First-principles data

PBEsol, harmonic predicts that NaSm(CO3)2 (space group R-3) has a PBEsol frequency of the lowest zone-center optical mode (imaginary given as negative) of 58 cm-1, a PBEsol wavenumber of the highest mode at q = 0 with no LO-TO correction of 1424 cm-1, a lowest phonon frequency at cell-doubling q-points (PBEsol, negative if imaginary) of -42 cm-1, a largest imaginary phonon frequency from PBEsol (shown as negative, 0 if none) of -42 cm-1 and a PBEsol highest phonon frequency ω_max of 1540 cm-1.